Simulation summary

formula; space group; case; theory; remark; result
free-standing (010) slab of polar orthorhombic (Pca21) HfO2 with 6 cation layers; -; polar axis c, bare 2×1 supercell (53 Å²), 2 Al_Hf and 1 V_O in the middle layers; r2SCAN on r2SCAN+rVV10 geometries; "not checked against measurements; the doped film is only metastable; its sign can depend on which middle layer the dopants took"; doping-induced change in the work function difference between faces (initially higher vacuum-level face minus initially lower) 0.25 eV
amorphous In-Ga-Zn oxide (In:Ga:Zn = 3:1:1); -; O atom (bonded to 2 In and 2 Zn at 1.94 to 2.40 Å), defect-free, quenched sample 8; r2SCAN with semicore states; "such values missed their lab check; a learned potential made the glass"; ¹⁷O quadrupole coupling C_Q (eQV_zz/h) 2.96 MHz
gaseous SnMe2(NMe2); -; name: (dimethylamido)dimethyltin; G0W0@ωB97X-D3(BJ)//ωB97X-D3(BJ); not checked against measurements; "binding energy of the occupied level numbered 7 from the HOMO, degenerate sets counted once 10.9 eV; binding energy of the occupied level numbered 8 from the HOMO, degenerate sets counted once 12.9 eV; binding energy of the occupied level numbered 9 from the HOMO, degenerate sets counted once 13.6 eV; binding energy of the occupied level numbered 10 from the HOMO, degenerate sets counted once 13.8 eV; binding energy of the occupied level numbered 11 from the HOMO, degenerate sets counted once 14.0 eV; binding energy of the occupied level numbered 12 from the HOMO, degenerate sets counted once 14.2 eV"
non-crystalline In–Ga–Zn oxide with [In]:[Ga]:[Zn] = 1:1:2; -; "In atom (neighbours O at 2.06, 2.12, 2.14 and 2.37 Å; nearest metal Zn at 2.80 Å; 1.93 Å from the defect) with the most spin in its sphere at an O vacancy with one H 3.1 Å away (charge 0; as H on metal; the missing O was bonded to 2 Ga and 1 Zn; the metals nearest to the vacant site are In at 1.9 Å, Zn at 2.2 Å, Ga at 2.7 Å, In at 3.0 Å and Ga at 3.1 Å)"; r2SCAN meta-GGA; "not checked against measurements; a learned potential made the glass; it may ionize in a larger cell; this method's Ga and In couplings were 30 to 70% too small in two measured radicals; the isotropic part lacks core polarization; this form is never the stable one in HSE06"; "Fermi contact term for ¹¹⁵In 4017 MHz; ¹¹⁵In HFCC (smallest-magnitude principal component) 3939 MHz; principal hyperfine parameter A_ii of ¹¹⁵In (second largest in magnitude) 3945 MHz; ¹¹⁵In A-tensor principal value (largest by absolute value) 4168 MHz"
HF attack on the Si–H bond of Si(OH)3-H in aqueous solution, with H3O⁺ present; -; 3 extra explicit H2O, [preassociated etchant] = 1 M, associative mechanism; ωB97M-V/C-PCM//B3LYP-D4; this method missed its lab check; "Gibbs energy change ΔG for forming the prereaction complex from the separated reactants at 25 °C 27.9 kJ/mol; first transition-state free energy with respect to infinitely separated reactants (silicon–fluorine bond formation and hydrogen transfer, 25 °C) 70.8 kJ/mol; ΔG(INT) vs. separated reactants (adduct, 25 °C) 53.8 kJ/mol; ΔG(TS2, Si–H cleavage + H transfer) vs. separated reactants at 25 °C 75.4 kJ/mol; Gibbs energy ΔG of the post-reactive complex relative to the reactants at infinite separation (25 °C) -90.1 kJ/mol"
Ru(0001), with a quarter layer of O in hcp hollows (2×2); -; band of the Mo-O stretch of O bonded to Mo and Ru (one mode per cell) at the reacting site after the step MoO2Cl2 → MoO2Cl* + Cl*, 1.0 nm² per periodic cell; r2SCAN+rVV10; the product may have lower forms; "mean length of the bonds involved in the stretch 1.770 Å; Cartesian interatomic force constant along the bond 30.7 eV/Å²"
BN; P63mc; hexagonal wurtzite, tensile loading parallel to [10-10], cell otherwise free to deform; DFT (PBEsol); -; "true axial stress σ_t under 1% tensile strain 9.03 GPa; true axial stress σ_t under 2.5% tensile strain 21.8 GPa; true axial stress σ_t under 5% tensile strain 40.7 GPa; true axial stress σ_t under 7.5% tensile strain 56.4 GPa; true axial stress σ_t under 10% tensile strain 67.8 GPa; true axial stress σ_t under 12.5% tensile strain 72.0 GPa"
bare β-Si3N4(10-10); -; "C atom (bonded to 2 H, C and Zn; C-C 1.52 Å, C-Zn 2.07 Å) of intact adsorbed ZnEt2, coverage 0.76 per nm²"; HSE06 ΔSCF on r2SCAN+rVV10 geometries; "its lab check passed, but had no case like this; at best metastable, as a reacted form is lower"; C 1s core-level binding energy (CLBE, from the surface's pre-adsorption vacuum level, aligned to one measured peak) 289.69 eV
rutile TiO2; P42/mnm; Ga on Ti's site next to a vacancy of O, charge +2, spin 1/2, about C1 symmetry, nucleus: O with 2 Ti at 1.91 to 2.00 Å and 1 Ga at 1.96 Å, 2.67 Å from the atom with the most spin; r2SCAN on HSE06 geometries; in a test radical the isotropic part was over 25% off the all-electron value; "isotropic part of the ¹⁷O hyperfine tensor -4.74 MHz; ¹⁷O dipolar hyperfine coupling T (A∥ = a_iso + 2T) -5.50 MHz"
atomic N on the Mo(100) surface; -; the most weakly bound atom of an adsorbed layer of 5.0 N atoms/nm² (4 per cell), with the others left on the surface, most stable site; rev-vdW-DF2; -; "largest atomic displacement in the host lattice caused by all the cell's nitrogen atoms together 0.35 Å; host-lattice strain energy per cell due to all N atoms 1.70 eV"
pristine (10-10) facet of hexagonal wurtzite ZnO; -; etch step NF3(g) → F (on 1 Zn) + F (on 2 Zn) + NF (on 1 O), with the surface's Zn-O formed, and Zn-O parted (NF3 breaking its N-F bond), A_cell = 1.34 nm²; r2SCAN+rVV10; -; fluorine–nitrogen separation in the transition state for the bond that breaks 1.71 Å
hydroxylated bixbyite In2O3(111) surface with 3.4 bridging OH groups per nm²; -; "Cl atom (in AlCl2; bonded to Al) of the adsorbed product of the step O-H* + AlCl3 → O-AlCl2* + HCl, θ = 0.56 nm⁻²"; r2SCAN ΔSCF on r2SCAN+rVV10 geometries; "its lab check passed, but had no case like this; the product may have lower forms"; Cl 2p3/2 core-level binding energy (CLBE, from the surface's pre-adsorption vacuum level, aligned to one measured peak) 203.23 eV